First-principles data

gaseous Ti(OMe)4(SMe2)⁺, doublet, cation of: (dimethyl sulfide)tetramethoxotitanium by ωB97X-D3(BJ) → maximum spin population on one MeO ligand (Hirshfeld) 0.22, Hirshfeld spin population on the dimethyl sulfide ligand 0.75